DFT results

According to DD-PBE0, RbAgC₂ in #123 has a computed max. energy gap near E_F of 4.772 eV and a computed energy of the lowest unoccupied state relative to the highest occupied state of 4.772 eV. According to DFT-r2SCAN, a (11-20)-oriented CoAs₂O₆ surface in #162 (9.6 Å thick) (remark: not the ground state) has a maximum atom-resolved spin moment of 2.670 μ_B. At the DFT-r2SCAN level, a selenium-for-antimony substitution (Se_Sb) in NaHgPbSb in #216 (substitution level 1/8) shows a lattice parameter a of 7.674 Å, an average distance from the dopant site to its 8 nearest neighbors of 3.203 Å and an atomic volume change ΔΩ/Ω_0 of -0.848 %. According to PET-OMAD-S (machine-learned potential), LaCu₂GaGe in #129 has a formation energy per atom of -0.53 eV per atom. At the WC level, TiAlCoCu₂ in #63 shows a net spin moment of 0.16 μ_B/atom. At the WC level, a neutral sulfur-site vacancy (V_S) (site 2 of 3) in Pb₂Sn₄S₃Se₃ in #156 (36-atom cell, chemical potentials of the pure elements) (remark: doubtful: it includes the strain energy of another functional's geometry) shows a formation energy of 2.23 eV. At the DFT-r2SCAN level, a neutral antimony antisite on the rhodium site (Sb_Rh) (11-fold site) in SrRh₆SbAs₃ in #187 (33-site supercell) shows a mean outward relaxation of the nearest neighbours around the defect of 0.048 Å and a displacement d_max of the most displaced host atom of 0.371 Å. According to DFT-HSE06, MoGa5 in C2/c has a DOS within ~0.4 eV of E_F of 0.212 states/eV per atom. At the DFT (LDA) level, an iodine-for-tellurium substitution (I_Te) (next to 1 Sn, 1 Ti and 1 Zr) in Zr₂TiSnTe₈ in #10 (substitution level 1/16) shows a DOS within ~0.4 eV of E_F of 0.420 states/eV per atom. According to MACE-MPA-0 (machine-learned potential), Ta₅Co in #12 has a lowest optical phonon frequency at Γ (imaginary shown as negative) of 83.86 1/cm. At the r2SCAN+D3(BJ) level, a sheet of Hf₃Te₂ in #139 (thickness 1 layer) shows a formation energy per atom of -0.62 eV per atom. According to r2SCAN+SOC, a neutral Pt vacancy in LaPtAs in P63/mmc (24-atom cell) has a DOS within ~0.4 eV of E_F of 0.297 states/eV per atom. At the DFT-HSE06 level, a (001) film of Sc3Se (about 8 Å thick, with Al for the outermost Sc) shows a computed band gap of 0.00 eV. At the GAM level, MgZnGeO4 in Imma shows a mean high-frequency relative permittivity of 3.674 and a directionally averaged long-wavelength refractive index of 1.917. According to DFT-PBEsol, a bismuth-for-platinum substitution (Bi_Pt) in L12 Fe₃Pt (substitution level 1/8) has a lattice parameter a of 3.689 Å, an average distance from the dopant site to its 12 nearest neighbors of 2.675 Å and an atomic volume change ΔΩ/Ω_0 of 1.319 %. At the r2SCAN+SOC level, the neutral nitrogen interstitial (Nᵢ) in Ti₂WGe₂ in #127 (30-atom cell, chemical potentials of the pure elements) (remark: doubtful: it includes the strain energy of another functional's geometry) shows a formation energy of -0.71 eV. At the DFT-HSE06 level, a (110)-oriented Sc₄Ni₂GaGe₄ surface in #12 (11.4 Å thick) (remark: doubtful: it includes the strain energy of another functional's geometry) shows a γ_surf of 1.79 J m⁻². According to DFT-r2SCAN, Tl₃In₂I₅ in #12 has a volume per atom of 43.3 Å3/atom. At the LAK level, the (100) surface of SrCaGe in P4/nmm (22.0 Å film) (remark: doubtful: it includes the strain energy of another functional's geometry) shows a γ_surf of 0.68 J m⁻². According to DFT-r2SCAN, CaTi₂Ir₃ in #123 has a DOS within ~0.2 eV of E_F of 0.499 states/eV per atom. According to HSE12, a neutral Al vacancy in Zn3Ga3Al in R-3 (28-atom cell) has a DOS within ~0.4 eV of E_F of 0.252 states/eV per atom. At the MS0 level, SrCaRh2Ge2 in P4mm shows a DOS within ~0.4 eV of E_F of 0.521 states/eV per atom. At the r2SCAN+SOC level, a zirconium-for-scandium substitution (Zr_Sc) (next to 3 Al, 4 Cu, 1 Ir and 6 Sc) in Sc₄IrCu₂Al in #166 (substitution level 1/16) shows a DOS within ~0.4 eV of E_F of 0.571 states/eV per atom. At the MS1 level, Ta₂Pd in #129 (remark: doubtful: it includes the strain energy of another functional's geometry) shows a formation energy per atom of -0.28 eV per atom. According to DFT-HSE06, Pt₂Pd₈Sn in #12 has a DOS within ~0.4 eV of E_F of 0.803 states/eV per atom. At the PET-OMAD-S (machine-learned potential) level, a silicon-for-germanium substitution (Si_Ge) in Zr₃CuAl₃Ge₂ in #189 (substitution level 1/6) shows a substitution energy of -0.24 eV. At the DFT-HSE06 level, Rh₈Al in #139 shows a computed band gap of 0.00 eV. According to PET-OMat-S (machine-learned potential), a (11-20)-oriented LaNiSi₂ surface in #166 (7.8 Å thick) has a γ_surf of 1.16 J m⁻². At the DFT-PBEsol level, the (100) surface of MnCoZn2 in I4/mmm (7.3 Å film) shows a γ_surf of 1.80 J m⁻². At the DFT-HSE06 level, a (010)-oriented CaAu₃Sn₃ surface in #11 (9.4 Å thick) shows an E_vac − E_F of 4.11 eV. According to HSEsol, InBN₂ in #122 has a computed band gap of 3.09 eV. At the DFT-r2SCAN level, ScZrZn₂ in #123 shows a DOS within ~0.2 eV of E_F of 0.794 states/eV per atom and an average v_F of 2.578 10⁵ m/s.